Computed values

Compound	Space group	Case	Functional	Remark	Substitution energy [eV]
monoclinic ordered Hf0.25Zr0.5Ti0.25Te2	P2/m, No. 10	Sb substituting for Te (SbTe) (next to 1 Ti and 2 Zr), 1 out of 16	rVV10	-	1.13
hexagonal La5Sn3I	P63/mcm, No. 193	Te substituting for I (TeI), 1 out of 4	hybrid DFT (HSE06)	-	-0.69
tetragonal ScZrPd6	P4/mmm, No. 123	Hf substituting for Zr (HfZr), 1 out of 4	hybrid DFT (HSE06)	doubtful: it includes the strain energy of another functional's geometry	-0.17
cubic HfRh3B	Pm-3m, No. 221	Sc substituting for Hf (ScHf), 1 out of 7	r²SCAN+rVV10+SOC	-	-0.21
Zn2SnSiN4	Pmn21	Ga substituting for Si, 1 in 4	DFT-PBEsol	-	3.59
AgCu2Al5	Cm	Ga substituting for Al (next to 3 Ag, 5 Al and 5 Cu), 1 in 15	BEEF-vdW	doubtful: it includes the strain energy of another functional's geometry	0.22
hexagonal Y3NiAlS7	P63, No. 173	P substituting for S (PS) (site 3 of 3), 1 out of 14	DFT-PBEsol	doubtful: two programs disagree under PBEsol	1.52
hexagonal Ti3IrPdIn3	P-6, No. 174	Mo substituting for Ti (MoTi), 1 out of 9	DFT (r2SCAN)	-	1.64
rhombohedral KLi6BiO6	R-3m, No. 166	Sb substituting for Bi (SbBi), 1 out of 4	MACE-MPA-0 (machine-learned potential)	-	-2.23
orthorhombic WAlO4	Cmmm, No. 65	Sb substituting for W (SbW), 1 out of 4	PET-MAD-S 1.6 (machine-learned potential)	-	2.31
Ba2ZnBi2	C2/c	In substituting for Zn, 1 in 6	hybrid DFT (HSE06)	-	0.61
monoclinic In2Al2N3P	Pm, No. 6	C substituting for N (CN) (site 1 of 3), 1 out of 12	DFT (r2SCAN)	-	2.19